DFT results

compound & space group & method & remark & result \\
\hline
Hg₂S₅SeZn₄ & R3m, no. 160 & PET-MAD-S 1.6 (machine-learned potential) & - & energy of formation -0.7 eV per atom \\
Bi₂CaO₂S₂ & Cm, no. 8 & GGA-PBEsol & doubtful: the cell and its end members may not have kept one structure & energy of mixing from CaBi2O4 and CaBi2S4 in the C2/m structure 111.9 meV/atom \\
ZrNbP (zirconium niobium phosphide) & I4/mmm, no. 139 & HSE & - & bulk modulus 180 GPa \\
ordered Sr₀.₅Ca₀.₅PbTe₀.₅Se₁.₅ & Pm, no. 6 & r²SCAN & - & volume 31 Å³ per atom \\
ordered WSe₀.₅STe₀.₅ & P1, no. 1 & rVV10 & doubtful: it relaxed to a cell whose proportions differ from the given one's by over 8% & energy of formation -0.5 eV per atom \\
InAlSSe & Pm & PET-MAD-S 1.6+D3(BJ) (machine-learned potential) & - & shear modulus (Hill average) 17.27 GPa; Young's modulus (Hill average) 44.19 GPa; highest zone-centre vibration of the computed cell 433.7 cm⁻¹; Poisson's ratio (Hill average) 0.280 \\
Al₂Ga₂N₃P & Cmm2, no. 35 & PET-MAD-S 1.6 (machine-learned potential) & - & lowest optical phonon at the zone centre (negative if imaginary) 158.1 cm⁻¹ \\
CsHg₂GaSe₄ (cesium mercury gallium selenide) & I222, no. 23 & GGA-PBEsol & - & mean electron mass 0.24 electron masses \\
NaRhS2 & R-3m & r²SCAN & - & hole mass (harmonic mean over directions) 1.412 m_e \\
Nb-Pt-Pd compound Nb₂PtPd & I4/mmm, no. 139 & GGA-PBEsol & - & resistivity at 300 K 11 μΩ cm \\
KBaAs (potassium barium arsenide) & F-43m, no. 216 & PBEsol on HSE06 bands + spin-orbit coupling & - & electron mobility at 300 K (mean over directions) 162.4 cm²/(V s) \\
MgRuPb₂O₆ (magnesium ruthenium lead oxide) & C2/m, no. 12 & MACE-MPA-0 (machine-learned potential) & - & energy of formation -1.5 eV per atom \\